## Li3NbS3Te (R3m), +2% biaxial strain in (0001), no Poisson relaxation
PBEsol+DMFT results
largest long-lived d-shell local moment in the paramagnetic state: 0.033 Bohr magnetons
largest unscreened (instantaneous) d-shell local moment: 1.667 Bohr magnetons